DFT results

According to strained cells' stresses (r2SCAN+rVV10), ordered SnSe$_{0.75}$S$_{0.25}$ (Pm) (temperature: 600, bands: hse06, carriers: holes, doping: 19) has a longitudinal modulus, as AMSET was given it of 58 GPa.

At the DD-r2SCANH with spin-orbit coupling level, CuRbTeS$_{3}$ (Pmn2$_{1}$) shows a calculated band gap of 2.2 eV. As measured, CuRbTeS3 (phase not stated) has a band gap of 1.95 eV.

At the r²SCAN level, a (001)-oriented surface of Nb$_{2}$LaSrO$_{3}$N$_{3}$ (P1) shows a surface energy of 1.2 J/m2.

According to r2SCAN+rVV10, Cs4Te3S3 (P21) has a net moment of 0.0 μB/atom.